Compound	Space group	Case	Method	Remark	Result
a-In–Ga–Zn–O with cation ratio In:Ga:Zn = 2:1:2	-	Zn atom (bonded to 4 O; 2.67 Å from the defect) at an O vacancy holding two H (charge +2; as one H on metal and a hydroxyl; the missing O was bonded to 1 In, 1 Ga and 2 Zn; nearest metals Zn at 1.8 Å, Zn at 2.0 Å, Ga at 2.2 Å, In at 2.9 Å and Zn at 3.3 Å)	LAK on r2SCAN geometries	such values missed their lab check; a learned potential made the glass	C_Q(⁶⁷Zn) -22.4 MHz
TiN(111) slab capped by a complete O plane in place of the next N plane, with one O–H bond per three capping O atoms	-	Mo atom (bonded to O and 4 Cl) of intact adsorbed MoOCl4, surface concentration Γ = 1.08 nm⁻²	RPBE ΔSCF on r2SCAN+rVV10 geometries	not checked against measurements; an idealized termination; a bond of the surface opens; about the mean of a spin-split line; less sure for a transition metal in a compound	ΔBE(Mo 3d5/2) vs. Mo bonded to O and 4 Cl in MoOCl₄(g) (adsorbate-free surface work function added) -7.29 eV
interstitial C at the (10 6̄ 4̄ 1)/(8 6̄ 2̄ 9̄) asymmetric grain boundary (70°) of hcp Ru	-	ML-potential energy ranking 2 of 94 (1 = lowest energy), solute loading 0.99 atoms per nm²	r2SCAN	-	shortest C-Ru contact 1.97 Å; q_Bader(C solute) -0.79 e; volume of the Voronoi polyhedron around the C solute 10.2 Å³
gas-phase dissociative ionization e⁻ + AlMe2Br → AlMe2⁺ + Br + 2 e⁻	-	-	PBE0-D3(BJ)//ωB97X-D3(BJ)	not checked against measurements	thermochemical reaction threshold ΔE(0 K) 10.68 eV
F on S's site in free-standing monolayer GaS	-	-	dielectric-dependent range-separated hybrid r2SCAN	-	highest stable charge state 1 e; q_min (stable charge states) -1 e
amorphous In-Ga-Zn oxide (In:Ga:Zn = 1:1:4)	-	O atom (bonded to 1 In, 1 Ga and 1 Zn; to 1 In and 3 Zn without the defect; 2.09 Å from the defect) at an O vacancy (charge +2; the missing O was bonded to 1 Ga and 3 Zn; nearest metals Zn at 1.8 Å, Zn at 2.3 Å, Zn at 2.3 Å, Ga at 2.3 Å and Ga at 3.2 Å)	HSE06 on r2SCAN geometries	such values missed their lab check; a learned potential made the glass; includes a lasting rearrangement of the glass	electric quadrupole coupling constant C_Q of the O-17 nucleus 3.62 MHz
4H-SiC	P6₃mc, #186	pair made of a vacant C site and H at an interstitial site, most stable geometry for each charge state	DD-r2SCAN	not checked against measurements	relaxation volume in charge state +1 with the Fermi level at the valence band maximum 1.3 Å³; defect relaxation volume in charge state +1 at EF = E_CBM 1.8 Å³; linear strain dependence of the formation energy under in-plane biaxial tension on (001), defect charge +1, Fermi level pinned at the valence band edge 31 meV/%; dE_f/dε for uniaxial stress ∥ [100] (ε > 0 in tension, q = +1, EF = E_VBM, min. over orientations) -24 meV/%; max ∂E_form/∂ε for [100] uniaxial stress, tension positive, maximum taken over orientations, charge state q = +1, εF = VBM 85 meV/%
monoclinic HfO₂	P2₁/c, #14	Fe at an interstitial site, charge +2, spin 2, about Ci symmetry, nucleus: Fe with 4 O at 1.94 to 1.98 Å and 2 Hf at 2.54 Å, part of the defect and with the most spin	PBEsol on HSE06 geometries	-	local spin population from Voronoi analysis 3.407 electrons
gas-phase dissociation Zr(NMe2)(OH) → Zr(NMe2) + OH	-	-	r2SCAN-D4//ωB97X-D3(BJ)	not checked against measurements; a ground state's spin is unsure	0 K bond dissociation energy 5.50 eV
cyclo[CH₂CH₂CH₂CH₂CH₂]* on Al-terminated θ-CuAl₂(001)	-	-	rev-vdW-DF2	this method missed its lab check	adsorption energy (negative values indicate binding) -0.40 eV; formation energy referenced to gas-phase CH₄ and H₂ 3.06 eV
amorphous InGaZnO₄ quenched at 3 K/ps	-	O atom (bonded to 3 In and 1 Ga at 1.90 to 2.23 Å), defect-free, melt-quenched sample 1	r2SCAN with semicore states	such values missed their lab check; a learned potential made the glass; the sign means little, as η is near 1	electric quadrupole coupling constant C_Q of the O-17 nucleus -2.98 MHz
wurtzite AlN with Lu on 16.7% of the cation sites	-	(0001) film at -2% biaxial strain, one quasi-random Al40Lu8N48 cell, lowest unconstrained path found for polarization reversal in 48 formula units	r2SCAN	not checked against measurements	polarization reversal barrier 72.2 meV per formula unit